{"compound": "PaRbS3", "space_group": "No. 221", "method": "DFT-HSE06", "net moment [μB/atom]": 0.0}
{"compound": "Bi3ClO4", "space_group": "No. 15", "method": "r2SCAN+rVV10", "calculated band gap [eV]": 2.9, "measured": "optical gap 2.79 eV (powder, indirect)"}
{"compound": "F6HgKLu", "space_group": "No. 174", "method": "DFT-r2SCAN", "volume [Å³/atom]": 13}
{"compound": "Ni2PdCl6", "space_group": "P-3m1", "method": "DFT-HSE06", "calculated band gap [eV]": 2.2}
{"compound": "As4O7Rb2", "space_group": "No. 5", "method": "DFT-r2SCAN", "density [g/cm³]": 3.43, "energy above competing phases [meV/atom]": 3, "cohesive energy [eV/atom]": 4.02}
{"compound": "alpha-GaHO2", "method": "DFT-r2SCAN", "density [g/cm³]": 5.20, "energy above competing phases [meV/atom]": -13, "cohesive energy [eV/atom]": 4.44, "measured": "density 5.23 g/cm³ (orthorhombic, 298 K)"}
{"compound": "RbTlPbS2", "space_group": "P21/m", "method": "r2SCAN+rVV10", "calculated band gap [eV]": 1.6}
{"compound": "BaCdSe6Sn2", "space_group": "No. 1", "method": "DFT-HSE06", "calculated band gap [eV]": 2.0}
{"compound": "BaLu2Te4", "space_group": "No. 12", "method": "DFT-HSE06", "calculated least direct gap [eV]": 1.68}
{"compound": "Ca2N4TiZn2", "space_group": "No. 12", "method": "DFT-HSE06", "calculated least direct gap [eV]": 1.69}
{"compound": "CrO2", "space_group": "No. 60", "system": "element: Li", "method": "r2SCAN+U", "mean binding energy of Li in the voids [eV per atom]": 3.11, "mean voltage on filling with Li [V]": 3.11, "swelling on filling with Li [%]": 17.4, "energy above rivals once filled with Li [meV per atom]": 100, "mean voltage of filling it with Li [V]": 3.11}
{"compound": "YCr2Si2", "space_group": "I4/mmm", "method": "DFT-r2SCAN", "net moment [μB/atom]": 0.0}